Crystal  Symmetry  Method  Theoretical least direct gap [eV]  Theoretical band gap with spin-orbit coupling [eV]  Density [g/cm³]  Energy above competing phases [meV/atom]
GaPa3N6  Cmc21  r²SCANh  2.89  2.60  10.14  43